{"compound": "Zr2Tl", "space_group": "I4/mcm", "method": "r²SCAN", "atomic volume [Å^3/atom]": 23.3}
{"compound": "cubic ScMnCo4", "space_group": "F-43m", "method": "r²SCAN", "formation enthalpy [eV/atom]": -0.24}